r2SCAN run on a-InGaZnO₄ (cooling rate 270 K/ps), O atom (bonded to 1 Ga and 3 Zn; 3.94 Å from the defect) at interstitial H (charge +1; as a hydroxyl; nearest metals Ga at 2.3 Å, Zn at 2.5 Å, Zn at 2.6 Å, Ga at 2.6 Å and Zn at 2.8 Å) (remark: not checked against measurements; a learned potential made the glass; includes a lasting rearrangement of the glass; without the cell's charged background, about 0.2 eV higher per unit of positive charge; with the core hole its sign may differ) finished: initial-state O 1s binding energy relative to the average for oxygen in the defect-free film = 0.29 eV, ΔEB(O 1s, initial state) with respect to the same site in the defect-free cell = 0.03 eV